DFT results

bare GaN(10-10) surface, surface Ga atom (bonded to 3 N, and to C of the adsorbate; 0.2 Å above the adsorbate-free surface's top heavy atom) beside reacted AlMe2Cl (split into CH3AlCl (on Ga and N) and CH3 (on Ga)), adsorbed at an areal density of 1.01/nm² by HSE06 ΔSCF on r²SCAN+rVV10 geometries (remark: its lab check passed, but had no case like this; its calibration, in a metal, may not carry over; other products may be lower) → core-level Ga 2p3/2 binding energy (from the vacuum level of the adsorbate-free surface, calibrated to one measured line) 1121.54 eV
GeSe₂ with an amorphous structure, reaction Ge-Se + NH3 → Ge-NH2 + H-Se of one molecule with one Ge-Se bond, one bond chosen as representative, 2.4 Å long, coordination 4 Se at the attacked Ge and 2 Ge at the leaving Se, angle at that Se 101° by PBE0-D3(BJ) on r²SCAN+rVV10 geometries (remark: the same calculation in r2SCAN+rVV10 missed its lab check on reaction energies; a learned potential made the glass) → reaction energy (from the free gas and the empty glass, negative if favourable) 0.87 eV
unsupported 6-cation-layer Hf₀.₅Zr₀.₅O₂ (111) slab cleaved from the monoclinic P21/c phase, Hf and Zr in alternate planes, bare, doped with 1 Si for Hf per 49 Å² cell, dopants in the middle layers by LDA on r²SCAN+rVV10 geometries (remark: not checked against measurements) → solution energy (taking up α-cristobalite and giving off monoclinic HfO2) 2.083 eV per Si, magnitude of the change on doping in the vacuum-level step 0.38 eV
clean ZnS(110) in the B3 (zinc-blende) structure, etch step *ZnBr + HBr(g) → *ZnBr-Br + H (on 1 S), where Br is shared with Zn (HBr splitting its H-Br bond; once the site has reacted with 1 HBr), lateral cell area of 1.22 nm² by RPBE//r²SCAN+rVV10 (remark: not checked against measurements; a higher saddle may lie on the way; the saddle covers only a later part of the step; the saddle covers only part of the step) → reverse barrier 0.32 eV
hafnium diboride (HfB₂) [P6/mmm], Sn_{Hf} by r2SCAN → Bader charge of Sn 1.13 e, magnetic moment of Sn 0 μB, relaxation volume 2.7 Å³, shortest Sn-B distance 2.56 Å, shortest Sn-Hf distance 3.11 Å
gas-phase CH₃OH activation by Pt(CH₂CHCH₂)₂ through oxidative addition to yield PtH(CH₂CHCH₂)₂(CH₃O) by PBE0-D3(BJ)//ωB97X-D3(BJ) (remark: the same calculation in ωB97M-V missed its lab check on activation energies) → activation enthalpy at 298 K (from separated reactants, singlet path) 186.1 kJ/mol
lone B ad-atom on Ta(100) by RPBE (remark: the same calculation in r2SCAN+rVV10 missed its lab check on barriers) → hopping diffusion barrier in the easiest direction 2.010 eV
rock-salt AlN co-doped with 4.17 at.% B and 4.17 at.% Lu (cation basis), fully relaxed, single Al₄₄B₂Lu₂N₄₈ SQS by r2SCAN (remark: the same calculation in HSE06 missed its lab check) → calculated band gap (counting any defect levels) 3.85 eV